Computed values

* amorphous SiO2 film surface with an areal OH density of 4.1/nm², reaction [C4H9O3P]H* + MoOCl4 → [C4H9O3P]MoOCl3* + HCl at a full inhibitor layer of butylphosphonic acid (bound by BuPO3H2 + OH* → PC4H10O3* + H2O; 3.4 per nm²), 1.45 nm² supercell, gas pressure 10 Pa: transition-state theory on optB88-vdW//r²SCAN+rVV10 (remark: not checked against measurements; a chelated product may be lower; an unconfirmed saddle; one patch of a glass that a learned potential made; the slab has a lower form; with estimated vibrations) log10 of the site-normalized net reaction rate in s⁻¹ at 250 °C, with competing channels neglected -0.3, log10 of the site-normalized net reaction rate in s⁻¹ at 400 °C, with competing channels neglected -0.3, log10 of the site-normalized net reaction rate in s⁻¹ at 550 °C, with competing channels neglected -0.2
* a-Si3N4 surface bearing 4.3 NH2 groups and 4.3 NH groups per nm², reaction Mo(CO)6 → MoC6O6(NH2)* (in which the surface's Si-N bond parts, with what it took from the surface in brackets), 1.16 nm² supercell, gas pressure 10 Pa: transition-state theory on ωB97M-V//r²SCAN+rVV10 (remark: r2SCAN+rVV10 missed its lab check on sticking probabilities; its edge-sharing tetrahedra may be unusually reactive; one patch of a glass that a learned potential made; the product can fall back, so it assumes a further step that takes 1 s; the slab has a lower form; with estimated vibrations) log10 of the site-normalized net reaction rate in s⁻¹ at 150 °C, with competing channels neglected -15.0, log10 of the site-normalized net reaction rate in s⁻¹ at 250 °C, with competing channels neglected -12.2, log10 of the site-normalized net reaction rate in s⁻¹ at 350 °C, with competing channels neglected -10.5, log10 of the site-normalized net reaction rate in s⁻¹ at 450 °C, with competing channels neglected -10.6